| compound | case | method | remark | Et − Ev (0/-1), a-In3GaZn2O8 [eV] |
|---|---|---|---|---|
| interstitial H near the interface of amorphous HfO2 on amorphous In3GaZn2O8 | 6.2 Å into the amorphous HfO2 from interface 2, bonded to 1 O at charge +1, bonded to 3 Hf at charge -1 | HISS | one site in one model; a metastable level in HSE06; the H stays a proton, with its electrons on the stack's own atoms; a charge may be bound only by the small cell; the same calculation in HSE06 missed its lab check | 2.35 |